Simulation summary

crystal & space group & case & method & tensile surface stress averaged over directions [N/m] \\
\hline
Mg2CoRh5B2 & P4/mbm & (110) surface, ending in half a plane of Co over MgRh2 & r²SCAN & 1.9 \\
rhombohedral HgCdO2 & R-3m, rhombohedral & (11-20) surface, top layer HgCdO2, then HgCdO2 & r²SCAN & 0.4 \\
orthorhombic BaLaAgTe3 & Cmcm, orthorhombic & (130) surface, top layer Ag, then BaTe & r²SCAN+rVV10 & 0.5 \\
orthorhombic Gd4GeO8 & Pnma, orthorhombic & (100) surface, top layer 2 O, then Gd and Ge & r²SCAN & -0.5 \\